DFT results

## orthorhombic Pb2SnS3(010) surface in Pmmn, 18.6 Å film
DFT (PBEsol) results
surface energy: 0.39 J/m²

## orthorhombic Mg8PdAu2(001) surface in Immm, 18.7 Å film
DFT (PBEsol) results
surface energy: 1.01 J/m²

## L10 TaIr(110) surface, 6.0 Å film
HSE06 hybrid DFT results
remark: doubtful: it includes the strain energy of another functional's geometry
surface energy: 3.31 J/m²

## monoclinic Ga4N3As(010) surface in Cm, 5.0 Å film
HSEsol results
remark: doubtful: it includes the strain energy of another functional's geometry
surface energy: 0.95 J/m²

## monoclinic BaGaSnSb3(010) surface in P21/m, 4.5 Å film
PET-OMAD-S (machine-learned potential) results
surface energy: 0.29 J/m²

## cubic MnCoPtGa(110) surface in F-43m, 4.2 Å film
DFT-LDA results
remark: doubtful: it includes the strain energy of another functional's geometry
surface energy: 2.27 J/m²

## orthorhombic TiIr2(010) surface in Cmmm, 17.7 Å film
SCAN+rVV10 results
remark: doubtful: it includes the strain energy of another functional's geometry
surface energy: 3.60 J/m²

## tetragonal Sc4PdGa3(110) surface in P4/mmm, 7.0 Å film
HSE06 hybrid DFT results
remark: doubtful: it includes the strain energy of another functional's geometry
surface energy: 1.31 J/m²

## trigonal Mg3RhPt2(10-10) surface in P-3m1, 7.6 Å film
r²SCAN+SOC results
remark: doubtful: it includes the strain energy of another functional's geometry
surface energy: 1.88 J/m²

## tetragonal Ag4Sn(110) surface in I4/m, 4.6 Å film
r2SCAN meta-GGA results
surface energy: 1.03 J/m²

## triclinic K3BiO4(010) surface in P-1, 12.3 Å film
DFT-LDA results
remark: doubtful: it includes the strain energy of another functional's geometry
surface energy: 0.62 J/m²

## hexagonal MoAs(11-20) surface in P-6m2, 5.0 Å film
PET-MAD-S 1.6 (machine-learned potential) results
surface energy: 1.66 J/m²

## rhombohedral Pt2NiGe4(11-20) surface in R-3m, 9.8 Å film
DFT (PBEsol) results
remark: doubtful: the cells may differ in a second way, such as a distortion that only some of them made, so their differences needn't come from the stated change
surface energy: 1.12 J/m²

## HoOF in R-3m, (0001) surface, 6.3 Å film
DFT (PBEsol) results
surface energy: 1.13 J/m²

## tetragonal ZrPd2Cu(100) surface in I4/mmm, 3.9 Å film
r²SCAN+rVV10 results
surface energy: 2.27 J/m²

## Mn2Fe2Co in R-3m, (10-11) surface, 8.4 Å film
r2SCAN meta-GGA results
remark: doubtful: the cell isn't fully relaxed
surface energy: -0.25 J/m²

## MoMnFeAl in F-43m, (110) surface, 4.1 Å film
DFT (PBEsol) results
surface energy: 2.67 J/m²

## CaNiSi2 in P63/mmc, (11-20) surface, 5.8 Å film
HSE06 hybrid DFT results
remark: doubtful: it includes the strain energy of another functional's geometry
surface energy: 1.15 J/m²

## trigonal In2GaNSb2(11-20) surface in P3m1, 6.2 Å film
MACE-MPA-0 (machine-learned potential) results
surface energy: 0.26 J/m²

## CrB-type NbB(100) surface, 9.8 Å film
r2SCAN meta-GGA results
surface energy: 4.01 J/m²

## tetragonal CoNiCu(100) surface in P4/nmm, 6.2 Å film
HSE06 hybrid DFT results
remark: doubtful: it includes the strain energy of another functional's geometry
surface energy: 1.63 J/m²

## CsCl-type CaPd(110) surface in Pm-3m, 9.8 Å film
DFT (PBEsol) results
surface energy: 0.80 J/m²

## orthorhombic SrMg5Pd2(010) surface in Immm, 8.2 Å film
r2SCAN meta-GGA results
surface energy: 0.78 J/m²

## triclinic CsTiSeS2(100) surface in P-1, 16.1 Å film
GAM results
remark: doubtful: it includes the strain energy of another functional's geometry
surface energy: 0.18 J/m²